| formula | system | method | remark | ²H quadrupolar coupling constant (C_Q) [MHz] | electric-field-gradient (EFG) asymmetry η |
|---|---|---|---|---|---|
| a-InGaZnO₄ | H atom (of a hydroxyl; nearest O at 0.995 and 1.66 Å; its O has Ga at 1.84 Å (which has 5 O), Zn at 2.00 Å (5 O)) at interstitial H (charge -1; as a hydroxyl; nearest metals Zn at 2.3 Å, Ga at 2.5 Å, Zn at 2.8 Å, Ga at 2.9 Å and Ga at 3.2 Å) | DFT-r2SCAN | such values missed their lab check, which had only other elements; a learned potential made the glass; it may ionize in a larger cell; metals trap two of the electrons, and in HSE06 such forms are almost never as stable as charge +1; includes a lasting rearrangement of the glass | 0.207 | 0.09 |